At the DFT (PBEsol) level, N incorporated on the S sublattice (N_S) in orthorhombic BaIn2S2Se2 (Cccm) (1/8 substitution) shows a net spin magnetization integrated over the cell of 1 μ_B and a largest on-site spin moment of 0.621 μ_B.
According to rVV10, a neutral Te interstitial in HfTi4Se8Te2 (P-3m1) (45-atom cell) has a density of electronic states g(E) within roughly 0.4 eV on either side of the Fermi level of 0.498 states/eV per atom.
At the DFT (PBEsol) level, Sb incorporated on the Bi sublattice (Sb_Bi) in tetragonal Mg2InBi intermetallic (P4/mmm) (1/8 substitution) shows a substitution energy E_sub of -0.1 eV.
According to MACE-MPA-0 (machine-learned potential), cubic V3Cr5 intermetallic (Im-3m) has a heat of formation of -0.1 eV atom⁻¹.
At the HSE06 hybrid DFT level, the neutral He interstitial (He_i) in tetragonal barium titanium oxide (Ba2Ti2O5) (P4/mmm) (36-atom cell, μ_i = μ_i(pure element)) (remark: doubtful: it includes the strain energy of another functional's geometry) shows a defect formation energy of 1.2 eV.
According to r2SCAN meta-GGA, the neutral Nb vacancy (V_Nb) (site 1 of 2) in trigonal hafnium tantalum niobium nitride (HfTa3Nb2N6) (P3m1) (48-atom cell, μ_i = μ_i(pure element)) has a defect formation energy of 2.3 eV.
According to DFT (PBEsol), Au incorporated on the Zn sublattice (Au_Zn) in monoclinic Ti5ZnGa2 intermetallic (C2/m) (1/4 substitution) has a density of electronic states g(E) within roughly 0.4 eV on either side of the Fermi level of 0.970 states/eV per atom.
At the r2SCAN meta-GGA level, Mn incorporated on the Ni sublattice (Mn_Ni) in monoclinic NiAu3 intermetallic (C2/m) (1/8 substitution) shows a density of electronic states g(E) within roughly 0.4 eV on either side of the Fermi level of 0.565 states/eV per atom, a near-E_F spin polarization of -9.01 %, a net spin magnetization integrated over the cell of 5.144 μ_B and a largest on-site spin moment of 4.257 μ_B.
According to r2SCAN+rVV10, the (11-20) trigonal BeCdSSe surface (P3m1) (9.5-Å-thick slab) has an EA of 3.5 eV.
According to HSE06 hybrid DFT, CaPdAgSi2 (I-4m2) has a density of electronic states g(E) within roughly 0.2 eV on either side of the Fermi level of 0.358 states/eV per atom.
According to r2SCAN meta-GGA, trigonal lead cobalt fluoride (PbCo2F6) (P-31m) has a largest on-site spin moment of 2.681 μ_B.
According to AM05, the (0 0 1) face of tetragonal Fe3Co4 intermetallic (I4/mmm) (9.8-Å-thick slab) has a work function Φ of 3.7 eV.
According to r2SCAN+D3(BJ)-ATM, B incorporated on the Si sublattice (B_Si) in eulytite (bismuth orthosilicate) (1/6 substitution) has a substitution energy E_sub of 4.2 eV.
At the G0W0+BSE level, rutile-type zirconium oxide shows a lowest direct exciton binding energy of 0.495 eV and an index of refraction at 589 nm (excitons included) of 2.170. In experiments on ZrO2 (phase not stated), the refractive index is 2.2 (average index).
At the HSE06 hybrid DFT level, the (10-10) face of trigonal calcium lead telluride (CaPb2Te3) (P-3m1) (11.8-Å-thick slab) shows a calculated band gap E_g of 1.4 eV.
According to r2SCAN meta-GGA, the (11-20) surface of BaCoF6 (R-3m) (7.3 Å film) has an average nearest-neighbor distance of 1.953 Å, a film thickness t from the outermost nuclear positions of 6.358 Å and a shortest interatomic distance of 1.802 Å.